First-principles data

compound	space group	system	method	remark	result	measured
WReS2Se2	-	2D slab, on the lattice of NbWS2Se2	DFT-PBEsol	-	density of states within about 0.2 eV of the Fermi energy 0.514 states/eV per atom; spin polarisation near the Fermi level 5.39 %; largest local spin magnetic moment μ_spin 0.129 Bohr magnetons	-
CrMnCsF6	Imma	-	DFT (r2SCAN)	-	largest local spin magnetic moment μ_spin 4.600 Bohr magnetons	-
Ti4NiBi2	I4/mcm	-	DFT-PBE	-	heat of formation -0.29 eV atom⁻¹	-
cubic SnBaO3	-	-	PBE0@PBE	-	calculated minimum direct band gap 3.141 eV	smallest direct gap = 3.5 eV (single crystal, onset of direct absorption, approximate, ellipsometry)
Ti2NbTa3C6	C2	at 20 GPa	LDA (VWN)	-	density of states within about 0.4 eV of the Fermi energy 0.298 states/eV per atom	-
L12 Fe3Ni	Pm-3m	-3.6% biaxial strain in the (111) plane	revTPSS	-	magnetic moment per atom 1.49 μ_B/atom	-
AlB5N4As2	Cm	-	PET-OMAD-S (machine-learned potential)	without LO-TO splitting	highest-frequency Γ mode without LO–TO splitting 1449 1/cm	-
Cr4AlSnC2	P-6m2	-	PET-OMat-S (machine-learned potential)	-	GH 67.85 GPa; Hill Young's modulus EH 175.7 GPa; C11 247.4 GPa; C12 77.41 GPa; C13 94.96 GPa; C33 253.8 GPa	-
cubic perovskite BiAlO3	-	-	AM05	-	electron effective mass 0.19 mₑ	-
Al2Ga2InSb5	Imm2	-	PBE+D3(BJ)	-	mean atomic volume 30.5 A^3/atom	-
HfNi2Si2	I4/mmm	+2% uniaxial strain along [001], other dimensions held	RPBE	-	density of states within about 0.2 eV of the Fermi energy 0.580 states/eV per atom; E_strained − E_unstrained 4.905 meV per atom; uniaxial normal stress (compression negative) 5.016 GPa	-
GaInSbAs	R3m	-	AM05	-	mean atomic volume 29.2 A^3/atom	-